{"compound": "gas-phase formation of Ru(NH2)2F3 and HF from Ru(NH2)F4 and NH3 by protonolysis", "method": "PW6B95-D3(BJ)//ωB97X-D3(BJ)", "remark": "the same calculation in ωB97M-V missed its lab check on activation energies", "activation enthalpy ΔH‡ at 298 K for the doublet pathway from isolated reactants [kJ mol⁻¹]": -34.9}
{"compound": "gas-phase ligand exchange between GaF3 and SiH(CH3)3 to form GaHF2 and SiF(CH3)3", "method": "PW6B95-D3(BJ)//ωB97X-D3(BJ)", "remark": "not checked against measurements", "H(TS) − H(separated reactants) at 298 K on the singlet (S = 0) surface [kJ mol⁻¹]": -23.2}
{"compound": "the gas-phase protolysis NbCl3I2 + HI → NbCl2I3 + HCl", "method": "ωB97M-V//ωB97X-D3(BJ)", "remark": "this method missed its lab check on activation energies", "H(TS) − H(separated reactants) at 298 K on the singlet (S = 0) surface [kJ mol⁻¹]": 34.6}
{"compound": "the gas-phase abstraction Si(CH3)4 + Cl → Si(CH2)(CH3)3 + HCl", "method": "CCSD(T)//ωB97X-D3(BJ)", "remark": "the same calculation in ωB97M-V missed its lab check on activation energies; the saddle lies below the separated products", "activation enthalpy ΔH‡ at 298 K for the doublet pathway from isolated reactants [kJ mol⁻¹]": -8.7}
{"compound": "gas-phase formation of Al(CH3)(PH2)Cl and CH4 from Al(CH3)2Cl and PH3 by protonolysis", "method": "PBE0-D3(BJ)//ωB97X-D3(BJ)", "remark": "the same calculation in ωB97M-V missed its lab check on activation energies", "H(TS) − H(separated reactants) at 298 K on the singlet (S = 0) surface [kJ mol⁻¹]": 73.5}
{"compound": "gas-phase protolysis Pt(CH3O)(CH3)(cod) + CH3OH → Pt(CH3O)2(cod) + CH4", "system": "cod: 1,5-cyclooctadiene", "method": "r2SCAN-D4//ωB97X-D3(BJ)", "remark": "the same calculation in ωB97M-V missed its lab check on activation energies", "H(TS) − H(separated reactants) at 298 K on the singlet (S = 0) surface [kJ mol⁻¹]": 137.4}
{"compound": "the gas-phase abstraction Rh(EtCp)(cod) + H → Rh(cyclo[C(CH2CH2)CHCHCHCH])(cod) + H2", "system": "cod: 1,5-cyclooctadiene", "method": "PW6B95-D3(BJ)//ωB97X-D3(BJ)", "remark": "the same calculation in ωB97M-V missed its lab check on activation energies", "activation enthalpy ΔH‡ at 298 K for the doublet pathway from isolated reactants [kJ mol⁻¹]": 28.1}
{"compound": "gas-phase silylation reaction Cu(acac)2 + SiHCl3 ⟶ Cu(SiCl3)(acac) + H(acac)", "system": "Hacac: acetylacetone (enol), acac: acetylacetonate", "method": "PW6B95-D3(BJ)//ωB97X-D3(BJ)", "remark": "not checked against measurements", "activation enthalpy ΔH‡ at 298 K for the doublet pathway from isolated reactants [kJ mol⁻¹]": 125.8}